First-principles data

At the HSE06 level, a pair made of La-site Sr and La-site Ca in rhombohedral lanthanum aluminate [No. 167] (remark: the host may rearrange around Ca_La–Sr_La(0)) shows a binding energy of the complex for neutral defects (isolated defects minus complex) of 0.62 eV.

At the HSE06 level, a pair made of a Ti vacancy and Ti-site Nb in anatase (titanium dioxide) (remark: the host may rearrange around v_Ti(0)) shows a binding energy of the complex for Fermi level in the middle of the gap (isolated defects minus complex) of 0.40 eV.

According to HSE06, a pair made of O-site N and Zr-site Ca in monoclinic zirconia [No. 14] has a binding energy of the complex for Fermi level in the middle of the gap (isolated defects minus complex) of -0.64 eV and a binding energy of the complex for Fermi level at the conduction band minimum (isolated defects minus complex) of -0.64 eV.

At the HSE06 level, a pair made of a substitutional P atom and a substitutional As atom in diamond (carbon) (remark: As_C–P_C(-1) is lower with its parts further apart) shows a binding energy of the complex for Fermi level at the conduction band minimum (isolated defects minus complex) of 0.37 eV.